First-principles data

crystal  method  cell volume per atom [Å³ per atom]
B20 cobalt monosilicide  LDA  10.4